Calculated properties

We ran PBEsol on ordered Rb2Te0.5S0.5Se2 (Cm) (+2.4% biaxial strain in the (100) plane, other dimensions held) and found that its energy relative to the unstrained cell is 3.826 meV/atom and its mean in-plane stress, positive in tension is 0.756 GPa.